- monoclinic HfO2 (space group P21/c), S on O's site next to W on Hf's site, charge +1, spin 1/2, on the O site with 4 Hf at a mean 2.20 Å, about C1 symmetry, nucleus: Hf with 7 O at 2.03 to 2.24 Å, 3.23 Å from the atom with the most spin: PBEsol on HSE06 geometries (remark: hardly checked against measurements for such a metal; the isotropic part lacks core polarization) isotropic component of the ¹⁷⁷Hf hyperfine tensor 11.5 MHz, ¹⁷⁷Hf anisotropic hyperfine parameter b (A∥ = a + 2b) 0.60 MHz